Calculated properties

r²SCAN run on Be-substituted GaAlAs2 (P-4m2, 6.25% of Ga atoms replaced, dopant density 6.8×10²⁰ cm⁻³), long-range-ordered alloy, periodic impurities in the neutral charge state, lattice vectors from r2SCAN before doping, defect point group -42m (remark: not checked against measurements) finished: average distance from Be to its nearest neighbors = 2.305 angstrom, off-centre displacement of beryllium = 0.00 angstrom, average first-nearest-neighbor (1NN) distance at the host site prior to substitution = 2.460 angstrom